Fe₂Pt₂PdMn₂Ni in C2/m; PET-OMat-S (machine-learned potential); E_mix (ref. Fe₂Pt₂PdNi₃ and Fe₂Pt₂PdMn₃, both C2/m) -48.90 meV atom⁻¹